[DFT (r2SCAN)] gallium nitride (GaN), N–Sc complex (N_{i}–Sc_{Ga}), charge -1, C1 symmetry, local vibrational mode: the highest of 5, an asymmetric N-N-Ga stretch (remark: the structure may be metastable in r2SCAN): fraction of the mode's kinetic energy localized on the defect's N atom = 0.66, normalised kinetic energy distribution (KED) weight in the mode for a neighbouring N atom 1.45 Å away from the defect's N = 0.31, inclination to the c axis of the motion of the nitrogen atom in the defect = 63 deg